DFT results

r2SCAN predicts that S substituting for As (site 3 of 8) in In5Al3As8 (space group R3m) (1 in 24) has a computed largest spacing between adjacent energy levels near the Fermi level of 0.489 eV and a computed occupied-unoccupied gap of 0.000 eV. LDA gives K2TaBr4I2 (space group I4/mmm, no. 139) a cell volume per atom of 31.0 A^3/atom. revPBE0 predicts that a neutral S vacancy in ThS2 (space group Fm-3m) (48-atom cell) has a computed largest spacing between adjacent energy levels near the Fermi level of 2.706 eV and a computed occupied-unoccupied gap of 1.264 eV. HSE06 predicts that a Li_{Mg} center (site 1 of 2) in Mg3HfAu4 (space group P4/mmm, no. 123) (1 of 12 replaced) has a substitutional energy of 0.20 eV. SOGGA predicts that a neutral Va_{Pt} center (site 2 of 7) in Pt7PdGe2Si6 (space group Pm, no. 6) (32-atom cell, μi = μi(pure element)) (remark: doubtful: it includes the strain energy of another functional's geometry) has a ΔEf of 2.56 eV. OFR2 predicts that TiMoNi4Si9 (space group Cm, no. 8) has a density of states within about 0.4 eV of the Fermi energy of 0.398 states/eV per atom. PET-OMAD-S (machine-learned potential) gives PdPt7Zn3 (space group Cm, no. 8) a ΔHf of -0.30 eV/atom. HSE06 gives a neutral Va_{Cl} center (site 3 of 3) in KMnCl3 (space group P-1, no. 2) (30-atom cell, μi = μi(pure element)) a ΔEf of 4.30 eV. r2SCAN predicts that a (001)-oriented film of NbIr (approximately 10 Å thick) (remark: doubtful) has a computed energy gap of 0.00 eV. r2SCAN predicts that Ti4TaNbP2 (space group Amm2, no. 38) has a density of states within about 0.4 eV of the Fermi energy of 0.657 states/eV per atom, a polycrystalline shear modulus in the Voigt-Reuss-Hill approximation of 93.82 GPa, an E_VRH of 239.2 GPa, an enthalpy of mixing ΔH_mix from the Cmcm end members Ti2TaP and Ti2NbP of 0.164 meV per atom, a Poisson's ratio (Voigt–Reuss–Hill average) of 0.275 and a longitudinal wave velocity of the polycrystalline aggregate of 6.541 km s⁻¹. PBEsol predicts that a neutral Mg_{Ga} center (6-fold site) in MgNi6Ga8 (space group R-3, no. 148) (30-atom cell, μi = μi(pure element)) has a ΔEf of 0.64 eV. HSE06 gives the BaIr2In5 (100) surface (space group Immm, no. 71) (8.7 Å thick film) a density of states within about 0.2 eV of the Fermi energy of 0.503 states/eV per atom. PBEsol predicts that the Au5Zn2Ga2 (100) surface (space group C2/m, no. 12) (13.8 Å thick film) has a density of states within about 0.2 eV of the Fermi energy of 0.338 states/eV per atom. MVS predicts that a neutral S_{Tl} center (6-fold site) in shandite-type Pd3Tl2S2 (28-atom host supercell) has a density of states within about 0.4 eV of the Fermi energy of 0.526 states/eV per atom. PBEsol gives P substituting for Se (next to 3 Cd and 3 Pb) in Pb4CdSe2Te3 (space group Cm) (1 in 6) an a of 7.581 Å, a lattice parameter b of 4.364 Å, a unit-cell parameter c of 18.09 Å, a mean dopant–neighbour distance over the 6 closest atoms of 2.843 Å and a per-atom volume change ΔV/V0 of -1.205 %. HSE06 predicts that a Pt_{Zn} center in chalcopyrite ZnSiP2 (space group I-42d, no. 122) (1 of 8 replaced) (remark: doubtful) has a computed largest spacing between adjacent energy levels near the Fermi level of 1.178 eV. Measurements on undoped ZnSiP2 (chalcopyrite, I-42d) find a band gap of 2.07 eV (pseudodirect). HSE06 predicts that a Re_{In} center in InGaO3 II (1 of 8 replaced) (remark: doubtful: the moment doesn't fit the electron count, so bands are partly filled on this k-mesh) has a computed largest spacing between adjacent energy levels near the Fermi level of 2.043 eV, a computed occupied-unoccupied gap of 0.000 eV, a M_tot per cell of 2.5 μ_B and a maximum site-projected spin moment of 2.299 μ_B. In the lab, undoped InGaO3 (β-Ga2O3 type, C2/m) shows a band gap of 3.3 eV (approximate). PET-OMat-S (machine-learned potential) predicts that a Si_{In} center in hexagonal Ni3In (1 of 6 replaced) has a substitutional energy of -1.01 eV. PBEsol gives IrCo7Ni2 (space group C2/m, no. 12) (remark: without LO-TO splitting) a highest phonon wavenumber at q = 0 (without LO–TO splitting) of 289 cm-1. r2SCAN gives La substituting for Sr in SrPt2In2 (space group P21/m) (12.5% La) an a of 4.879 Å, a lattice parameter b of 4.613 Å, a unit-cell parameter c of 10.42 Å, a mean shortest interatomic distance from the doping site of 2.957 Å and a per-atom volume change ΔV/V0 of -0.210 %. HSE06 predicts that Hf3ZrTi4As4 (space group Amm2, no. 38) has a density of states within about 0.4 eV of the Fermi energy of 0.412 states/eV per atom and an enthalpy of mixing ΔH_mix from the I4/mmm end members ZrTiAs and HfTiAs of 0.170 meV per atom. PBEsol predicts that InAl4AsPSb3 (space group Cm, no. 8) has a ΔHf of -0.21 eV/atom. HSE03 predicts that the Pb2SSe (101) surface (space group P4/nmm, no. 129) (12.3 Å thick film) has a CBM depth below vacuum of 3.68 eV. PBEsol gives a Fe_{Ni} center in CaNi4Sn2 (space group I4/mcm, no. 140) (1 of 16 replaced) (remark: doubtful) a M_tot per cell of 2.63 μ_B.